Calculated properties

Within DFT-PBEsol, the (101) VIr₃In₂ surface (P4/mmm, tetragonal) (film thickness 5.6 Å) is found to have a specific surface energy of 1.99 J/m^2.

the (11-20) Mn₄NiAuN₂ surface (P-6m2, hexagonal) (film thickness 4.2 Å) was studied in HSEsol (remark: doubtful: it includes the strain energy of another functional's geometry), where its specific surface energy equals 1.52 J/m^2.

the (001) PbPo surface (Fm-3m, cubic) (film thickness 13.1 Å) was studied in DFT-PBEsol, where its specific surface energy equals 0.19 J/m^2.

Within HISS+SOC, the (110) FrCdI₃ surface (C2/m, monoclinic) (film thickness 17.4 Å) (remark: doubtful: it includes the strain energy of another functional's geometry) is found to have a specific surface energy of 0.06 J/m^2.

Within DFT-r2SCAN, the (10-10) YScN₂ surface (R-3m, rhombohedral) (film thickness 4.8 Å) is found to have a specific surface energy of 3.07 J/m^2.

Within PET-MAD-S 1.6 (machine-learned potential), the (010) SrSb₂ surface (P2₁/m, monoclinic) (film thickness 13.0 Å) is found to have a specific surface energy of 0.56 J/m^2.

the (101) Pt₂Ni₃ surface (I4/mmm, tetragonal) (film thickness 10.6 Å) was studied in MEAM (force field), where its specific surface energy equals 1.79 J/m^2.

Within SevenNet-l3i5 (machine-learned potential), the (110) CrRu₅Al₄ surface (P4/mmm, tetragonal) (film thickness 8.4 Å) is found to have a specific surface energy of 2.32 J/m^2.

the (100) Tl₂HgGeTe₄ surface (I-42m, tetragonal) (film thickness 12.5 Å) was studied in r2SCAN+SOC (remark: doubtful: it includes the strain energy of another functional's geometry), where its specific surface energy equals 0.17 J/m^2.

the (001) Ca₂Ni surface (Cmcm, orthorhombic) (film thickness 4.0 Å) was studied in DFT-HSE06 (remark: doubtful: it includes the strain energy of another functional's geometry), where its specific surface energy equals 0.64 J/m^2.

the (001) monoclinic Y₂O₃ surface (film thickness 5.6 Å) was studied in DFT-r2SCAN, where its specific surface energy equals 2.02 J/m^2. Experiment gives Y2O3 (monoclinic, C2/m) a mean surface energy of 2.78 J/m² (surface enthalpy).

the (010) YMoN₃ surface (Pmc2₁, orthorhombic) (film thickness 11.8 Å) was studied in DFT-r2SCAN, where its specific surface energy equals 1.01 J/m^2.

the (10-10) ZrPo surface (P6₃/mmc, hexagonal) (film thickness 9.8 Å) was studied in BEEF-vdW (remark: doubtful: it includes the strain energy of another functional's geometry), where its specific surface energy equals 0.62 J/m^2.

Within DFT-HSE06, the (11-20) Pt₂ZnGe₂ surface (P-3m1, trigonal) (film thickness 8.6 Å) (remark: doubtful: it includes the strain energy of another functional's geometry) is found to have a specific surface energy of 0.75 J/m^2.

the (11-20) BaZnGa surface (P6₃/mmc, hexagonal) (film thickness 4.4 Å) was studied in PET-OMat-S (machine-learned potential), where its specific surface energy equals 0.55 J/m^2.

the (10-10) Ag₂V₃S₆Te surface (P-62m, hexagonal) (film thickness 14.1 Å) was studied in DFT (LDA) (remark: doubtful: it includes the strain energy of another functional's geometry), where its specific surface energy equals 1.25 J/m^2.

Within DFT-PBEsol, the (100) Z-phase TaCrN surface (P4/nmm, tetragonal) (film thickness 4.5 Å) (remark: doubtful) is found to have a specific surface energy of 3.46 J/m^2.

Within DFT-HSE06, the (10-10) Sc₃Ru₃BP₂ surface (P-62m, hexagonal) (film thickness 22.6 Å) (remark: doubtful: it includes the strain energy of another functional's geometry) is found to have a specific surface energy of 2.30 J/m^2.

Within DFT-r2SCAN, the (110) ZrAuGa surface (Pnma, orthorhombic) (film thickness 3.4 Å) is found to have a specific surface energy of 1.62 J/m^2.

Within DFT-r2SCAN, the (100) surface of V3Ru5 (Pbam) (7.8 Å film) is found to have a specific surface energy of 3.20 J/m^2.

The (001) surface of YScIr (Pnma) (17.1 Å film) was studied in DFT-PBEsol, where its specific surface energy equals 1.22 J/m^2.

Within HISS+SOC, the (100) MgY₂Ga₂ surface (P4/mbm, tetragonal) (film thickness 14.6 Å) (remark: doubtful: it includes the strain energy of another functional's geometry) is found to have a specific surface energy of 1.44 J/m^2.

The (010) surface of Al5P2As2Sb (Cm) (6.0 Å film) was studied in DFT-PBEsol, where its specific surface energy equals 0.85 J/m^2.

the (100) NbRuAu surface (Cmcm, orthorhombic) (film thickness 7.6 Å) was studied in MACE-MPA-0 (machine-learned potential), where its specific surface energy equals 1.74 J/m^2.

the (11-20) ScZr₂Rh₄Zn surface (R-3m, rhombohedral) (film thickness 9.0 Å) was studied in DFT-HSE06 (remark: doubtful: it includes the strain energy of another functional's geometry), where its specific surface energy equals 1.76 J/m^2.

the (101) Mg₄ZrAg₅ surface (P4/mmm, tetragonal) (film thickness 12.4 Å) was studied in DFT-r2SCAN, where its specific surface energy equals 1.21 J/m^2.

Within DFT-PBEsol, the (110) PbBiO₂Cl surface (Cmcm, orthorhombic) (film thickness 20.4 Å) is found to have a specific surface energy of 0.43 J/m^2.

The (110) surface of Ca2AgIn (Fm-3m) (7.9 Å film) was studied in DFT-r2SCAN, where its specific surface energy equals 0.70 J/m^2.

Within DFT-HSE06, the (101) ScNi₂Ge₃ surface (I4/mmm, tetragonal) (film thickness 7.7 Å) (remark: doubtful: it includes the strain energy of another functional's geometry) is found to have a specific surface energy of 1.54 J/m^2.

the (010) Rb₂Li₂PbO₄ surface (C2/m, monoclinic) (film thickness 3.4 Å) was studied in DFT-r2SCAN, where its specific surface energy equals 0.68 J/m^2.

the (110) NiMoO₄ surface (Cmcm, orthorhombic) (film thickness 9.4 Å) was studied in PET-OMat-S (machine-learned potential), where its specific surface energy equals 2.30 J/m^2.

Within optB88-vdW, the (010) TiMoAl₂ surface (Imm2, orthorhombic) (film thickness 8.4 Å) (remark: doubtful: it includes the strain energy of another functional's geometry) is found to have a specific surface energy of 1.89 J/m^2.